Q: What does r²SCAN give for the (110) surface of ScRhPtZn [F-43m] (6.6 Å film)?
A: The density of states within about 0.2 eV of the Fermi level is 0.349 states/eV per atom.

Q: What does HSEsol give for a neutral Pd vacancy defect (site 3 of 5) in Pd12CuSn3 [#123] (32 atoms/cell)?
A: The density of states within about 0.4 eV of the Fermi level is 0.454 states/eV per atom.

Q: What does GGA-PBEsol give for Cd substituting for Si in HfSiO4 [I41/amd] (1 in 6)?
A: The net spin moment of the cell is 1.999 μB and the largest spin moment on one atom is 0.374 μB.

Task: estimate the r²SCAN result for a (110)-oriented surface of chalcopyrite Ga2AsSb (8.4 Å thick).
Answer: electron affinity 3.90 eV

Task: estimate the GGA-PBEsol result for Br replacing Se (site 1 of 2) in MgGaAlSe2Te2 [#1] (site fraction 1/10).
Answer: substitution energy 0.79 eV

Q: What does GGA-PBEsol give for LaPtSbO6 [#149]?
A: The volume is 13.8 Å³ per atom.

Task: estimate the PET-OMAD-S (machine-learned potential) result for Cd3Zn3S4Se2 [#5].
Answer: volume 22.9 Å³ per atom

Task: estimate the r²SCAN result for Zr2InN [#11].
Answer: lattice constant a 3.260 Å, lattice constant b 4.643 Å and lattice constant c 9.253 Å